Simulation summary

Task: estimate the harmonic transition-state theory on RPBE//rev-vdW-DF2 result for the reaction Rh(cod)(Cp)* → Rh(Cp)* + cod* on Rh(111) precovered with 1.3 (Cp) per nm² (1.57 nm² cell, cod: 1,5-cyclooctadiene) (remark: DFT didn't follow the whole path; may be too fast, as any rise to the separated fragments isn't counted).
Answer: log10 of the reactive sticking probability at 300 °C, assuming no blocking by the layer -26.5

Q: What does harmonic transition-state theory on RPBE//rev-vdW-DF2 give for the decomposition of AlCl3* to AlCl2* + Cl* over Al/Sc-terminated Al3Sc(111) in the presence of preadsorbed atomic iodine (5.2 atoms/nm²) (slab cell with a surface area of 1.16 nm²) (remark: the saddle has no imaginary mode on a rigid slab; the layer rearranges into a higher form than its reference, and a lower one may exist; any barrier to entering the layer is left out; may be too fast, as any rise to the separated fragments isn't counted)?
A: The log10 of the reactive sticking probability at 300 °C, assuming no blocking by the layer is -11.5.

Task: estimate the harmonic transition-state theory on RPBE//rev-vdW-DF2 result for the reaction Ir(hfac)(CO)2* → Ir(hfac)(CO)* + CO* on Ir(211) precovered with 7.7 NH per nm² (1.82 nm² cell, hfac: hexafluoroacetylacetonate) (remark: may be too fast, as any rise to the separated fragments isn't counted).
Answer: log10 of the reactive sticking probability at 300 °C, assuming no blocking by the layer -11.0

Task: estimate the harmonic transition-state theory on optB88-vdW//rev-vdW-DF2 result for the reaction MoH2Cp2* → MoHCp2* + H* on Mo(110) precovered with 10.3 CO per nm² (lateral cell area: 1.75 nm²) (remark: the same calculation in rev-vdW-DF2 missed its lab check on clean surfaces' barriers; any barrier to entering the layer is left out; may be too fast, as any rise to the separated fragments isn't counted).
Answer: log10 of the reactive sticking probability at 300 °C, assuming no blocking by the layer 0.0

Task: estimate the harmonic transition-state theory on RPBE//rev-vdW-DF2 result for the reaction Ru(CH2CHCH2)2(cod)* → Ru(CH2CHCH2)2* + cod* on Ru(0001) precovered with 7.5 CO per nm² (1.59 nm² cell, cod: 1,5-cyclooctadiene) (remark: only an estimate, as no saddle converged; may be too fast, as any rise to the separated fragments isn't counted).
Answer: log10 of the reactive sticking probability at 300 °C, assuming no blocking by the layer -43.6

Task: estimate the harmonic transition-state theory on RPBE//rev-vdW-DF2 result for the reaction SiH2Cl2* → SiHCl2* + H* on Si-terminated CoSi2(111) precovered with 2.7 Me-amd per nm² (1.49 nm² cell, Me-amd: N,N'-dimethylacetamidinate) (remark: the layer has a lower arrangement that the search missed; any barrier to entering the layer is left out).
Answer: log10 of the reactive sticking probability at 300 °C, assuming no blocking by the layer -10.8

Task: estimate the harmonic transition-state theory on optB88-vdW//rev-vdW-DF2 result for the reaction Cu(P(CH3)3)(acac)* → Cu(acac)* + P(CH3)3* on Al-terminated θ-CuAl2(001) precovered with 5.5 C2H5 per nm² (1.83 nm² cell, acac: acetylacetonate) (remark: the same calculation in rev-vdW-DF2 missed its lab check on clean surfaces' barriers; the surface itself rearranges; the layer rearranges into a higher form than its reference, and a lower one may exist; a lower path, on which other bonds change too, may exist; any barrier to entering the layer is left out; may be too fast, as any rise to the separated fragments isn't counted).
Answer: log10 of the reactive sticking probability at 300 °C, assuming no blocking by the layer -6.0

Task: estimate the harmonic transition-state theory on optB88-vdW//rev-vdW-DF2 result for the reaction Ni(CO)4* → Ni(CO)3* + CO* on Ni/Si-terminated NiSi(111) precovered with 5.2 Cl per nm² (1.16 nm² cell) (remark: the same calculation in rev-vdW-DF2 missed its lab check on clean surfaces' barriers; the barrier may be far too high, as the path may not begin at the reactant's lowest pose; the layer rearranges into a higher form than its reference, and a lower one may exist; the search may have missed a lower arrangement of the layer; the barrier may be far too high, as the top wasn't joined to the reactant; no saddle, as the path falls straight to the products; may be too fast, as any rise to the separated fragments isn't counted).
Answer: log10 of the reactive sticking probability at 300 °C, assuming no blocking by the layer -9.7